Fd-3m ZnGa2O4(100) on I41/amd Mo2N(001); r²SCAN+rVV10 (remark: this method missed its lab check); zero-frequency relative permittivity of the film's bulk crystal in the out-of-plane direction 10.5; bulk-crystal electronic permittivity of the film material in the film's out-of-plane direction 3.87
P63mc BeO(11-20) on P-6m2 WC(10-10); r²SCAN+rVV10 (remark: this method missed its lab check); cross-plane DC dielectric constant of the film 6.70
Cu₃Sn (100)/tin dioxide (101); r²SCAN+rVV10; shortest interatomic distance across the interface 1.96 angstrom; dipole potential step across the interface -1.17 eV
Cd on GaN(000-1); r²SCAN with HSE06 band edges (remark: this method failed its lab check); Schottky barrier Φ_n 2.12 eV; Schottky barrier Φ_p 1.03 eV
a-Sn₀.₉La₀.₁O₁.₉₅ on top of SiGe; dielectric-dependent PBE0 (remark: a learned potential made the glass; this method failed its lab check); computed E_g of the dielectric 3.361 eV
a-La₀.₆Ta₀.₄O₁.₉ on top of gallium arsenide; dielectric-dependent PBE0 (remark: a learned potential made the glass; this method failed its lab check); computed E_g of the dielectric 5.873 eV
Cr on β-Ga2O3(010); r²SCAN with HSE06 band edges (remark: this method failed its lab check); Schottky barrier Φ_n 0.20 eV; Schottky barrier Φ_p 3.99 eV
junction between SiGe (Ge fraction 0.4375) and germanium on Si₀.₅Ge₀.₅(001); HSE06 with spin–orbit coupling; conduction-band offset (Ge minus Si₀.₅₆₂₅Ge₀.₄₃₇₅) 0.291 eV; valence-band offset (Si₀.₅₆₂₅Ge₀.₄₃₇₅ minus Ge) -0.565 eV; computed bandgap of Si₀.₅₆₂₅Ge₀.₄₃₇₅ 0.955 eV; computed bandgap of Ge 0.681 eV